formula, symmetry, system, theory, remark, result
In2Se, C2/m, "(100) surface, 9.1 Å film", DFT (PBEsol), -, work function Φ 3.96 eV
Fe5Ni, C2/m, -, HSE03, not the ground state, N(E) within ~0.2 eV of EF 0.438 states/eV per atom; spin polarization near the Fermi level -56.73 %; highest spin magnetic moment among all atomic sites 2.948 μ_B
barium pyrovanadate (Ba2V2O7), C2/m, "(1 1 0) slab, film thickness 6.2 Å", PET-OMAD-S (machine-learned potential), "doubtful: the cells may differ in a second way, such as a distortion that only some of them made, so their differences needn't come from the stated change", specific surface energy 0.46 J/m^2
Ba2CdB2O6, -, "(100) film, about 8 Å thick", DFT (r2SCAN), -, ionization potential (IP) 4.25 eV